{"formula": "cubic ruthenium aluminide", "sg": "Pm-3m", "case": "B on Al's site near Al on Ru's site", "xc": "RPBE", "remark": "not checked against measurements", "formation energy relative to that of off-center B on Ru's site [eV]": -0.57}